formula & symmetry & case & method & remark & result \\
\hline
cubic Ga7AlAs8 & F-43m & sodium incorporated on the aluminum sublattice (Na_Al), ordered alloy & DFT-HSE06 & spin-orbit coupling matters here, and is left out; may be too deep; a charge may not be stable; a less sure level & (-1/-2) thermodynamic transition level above the valence band edge 0.61 eV; (-1/-2) thermodynamic transition level below the conduction band edge 0.87 eV \\
HfZrO4 & Pc & sulfur incorporated on the oxygen sublattice (S_O), at an O site coordinated by 1 Hf and 2 Zr (mean distance 2.11 Å), magnetic moment 0 μB in charge state 0 and 1 μB in charge state -1, metastable configuration in charge state 0 & HISS & this method missed its lab check & (0/-1) thermodynamic transition level above the valence band edge 6.03 eV; (0/-1) thermodynamic transition level below the conduction band edge 0.46 eV \\